compound  space group  case  theory  result
Na₂TaNbO₆  P4/mmm  -  PBE  wavenumber of the lowest-lying optical phonon at the Brillouin zone centre (negative if imaginary) -175.5 cm-1; average ε_∞ 5.690
InAlAsSb  Pmm2  uniaxial strain ∥ [001]: +3.6%  MACE-MPA-0+D3(BJ) (machine-learned potential)  wavenumber of the lowest-lying optical phonon at the Brillouin zone centre (negative if imaginary) 52.52 cm-1
PbGe3  P3m1  -  SevenNet-l3i5 (machine-learned potential)  wavenumber of the lowest-lying optical phonon at the Brillouin zone centre (negative if imaginary) 40.37 cm-1
Cu₂AuIn  F4̄3m  -  PBEsol  wavenumber of the lowest-lying optical phonon at the Brillouin zone centre (negative if imaginary) 102.8 cm-1
CdHgZnTe₃  P3m1  -  r²SCAN  wavenumber of the lowest-lying optical phonon at the Brillouin zone centre (negative if imaginary) 22.30 cm-1
ordered In₀.₂₅Ga₀.₇₅Se  P3m1  -  PET-MAD-S 1.6+D3(BJ) (machine-learned potential)  wavenumber of the lowest-lying optical phonon at the Brillouin zone centre (negative if imaginary) 18.71 cm-1
RuNi₂Cu  R3m  -  MACE-MPA-0 (machine-learned potential)  wavenumber of the lowest-lying optical phonon at the Brillouin zone centre (negative if imaginary) 90.11 cm-1
Ni₂Si  Fm3̄m  -  SevenNet-l3i5 (machine-learned potential)  wavenumber of the lowest-lying optical phonon at the Brillouin zone centre (negative if imaginary) 209.6 cm-1
Au5Sb  R32  -  PW91  wavenumber of the lowest-lying optical phonon at the Brillouin zone centre (negative if imaginary) 46.17 cm-1
2H-InAs  -  -  PBEsol  wavenumber of the lowest-lying optical phonon at the Brillouin zone centre (negative if imaginary) 37.93 cm-1
PbSnSe₂  R3̄m  -  LDA  wavenumber of the lowest-lying optical phonon at the Brillouin zone centre (negative if imaginary) 44.46 cm-1
Sb₂S₃  C2/m  (001) biaxial strain, ε_∥ = +3%, ε_⊥ = 0  r2SCAN+D3(BJ)  wavenumber of the lowest-lying optical phonon at the Brillouin zone centre (negative if imaginary) 23.12 cm-1
SnTi₂N₂O  I4mm  -  PBEsol  wavenumber of the lowest-lying optical phonon at the Brillouin zone centre (negative if imaginary) 55.06 cm-1
FeSeS  Pmn2₁  -  PET-OMAD-S (machine-learned potential)  wavenumber of the lowest-lying optical phonon at the Brillouin zone centre (negative if imaginary) 157.6 cm-1
ordered Ta₀.₅Nb₀.₅N  P6̄  -  PET-MAD-S 1.6 (machine-learned potential)  wavenumber of the lowest-lying optical phonon at the Brillouin zone centre (negative if imaginary) 151.1 cm-1
Ga₃Al₂P₂Sb₃  Cm  -  PET-OMat-S (machine-learned potential)  wavenumber of the lowest-lying optical phonon at the Brillouin zone centre (negative if imaginary) 51.72 cm-1
LaAuAl₃  I4mm  at 6 gigapascals  MACE-MPA-0 (machine-learned potential)  wavenumber of the lowest-lying optical phonon at the Brillouin zone centre (negative if imaginary) 78.54 cm-1
TaRhCo₂  P4/mmm  -  PBEsol  wavenumber of the lowest-lying optical phonon at the Brillouin zone centre (negative if imaginary) 138.2 cm-1
CaMg₂PBi  P3m1  -  PET-OMat-S+D3(BJ) (machine-learned potential)  wavenumber of the lowest-lying optical phonon at the Brillouin zone centre (negative if imaginary) 102.3 cm-1
R8 Si  R-3  -0.5% uniaxial strain along [0001]  r²SCAN  wavenumber of the lowest-lying optical phonon at the Brillouin zone centre (negative if imaginary) 152.2 cm-1
CuPt-ordered In₀.₅Ga₀.₅P  -  (0001) biaxial strain, ε = +3%  PBEsol  wavenumber of the lowest-lying optical phonon at the Brillouin zone centre (negative if imaginary) 63.46 cm-1
S  P3₁21  (112̄0) biaxial strain, ε_∥ = +2.4%, ε_⊥ = 0  PBE+D3(BJ)  wavenumber of the lowest-lying optical phonon at the Brillouin zone centre (negative if imaginary) 113.6 cm-1
WS₂  -  2D sheet, +3% equibiaxial in-plane strain  PET-MAD-S 1.6 (machine-learned potential)  wavenumber of the lowest-lying optical phonon at the Brillouin zone centre (negative if imaginary) 252.9 cm-1
LaNbO₄  P4̄m2  -  MACE-MPA-0 (machine-learned potential)  wavenumber of the lowest-lying optical phonon at the Brillouin zone centre (negative if imaginary) -221.8 cm-1
HgMg3S3Se  P3m1  -  PET-OMat-S (machine-learned potential)  wavenumber of the lowest-lying optical phonon at the Brillouin zone centre (negative if imaginary) 30.98 cm-1
MgSiO₃  C2/m  (100) biaxial strain, ε = +1.5%  MACE-MPA-0 (machine-learned potential)  wavenumber of the lowest-lying optical phonon at the Brillouin zone centre (negative if imaginary) 150.4 cm-1
HfNbTiN₃  Imm2  -  PET-OMat-S (machine-learned potential)  wavenumber of the lowest-lying optical phonon at the Brillouin zone centre (negative if imaginary) 112.9 cm-1
Sc2InAlO6  R3  at 4 GPa  r²SCAN  wavenumber of the lowest-lying optical phonon at the Brillouin zone centre (negative if imaginary) 176.5 cm-1; average ε_∞ 4.077; mean long-wavelength refractive index 2.019; extraordinary minus ordinary refractive index -0.057
ZrWCu₆  Pmm2  -  EAM (force field)  wavenumber of the lowest-lying optical phonon at the Brillouin zone centre (negative if imaginary) 61.81 cm-1
CdZnO2  R3m  -  PBEsol  wavenumber of the lowest-lying optical phonon at the Brillouin zone centre (negative if imaginary) 29.17 cm-1
Sb₂SSeTe  R3m  (0001) biaxial strain, ε = -0.75%  MACE-MPA-0+D3(BJ) (machine-learned potential)  wavenumber of the lowest-lying optical phonon at the Brillouin zone centre (negative if imaginary) 58.59 cm-1
Sc₂O₃  R3̄c  uniaxial strain ∥ [11̄00]: -2%  PET-OMat-S (machine-learned potential)  wavenumber of the lowest-lying optical phonon at the Brillouin zone centre (negative if imaginary) 190.6 cm-1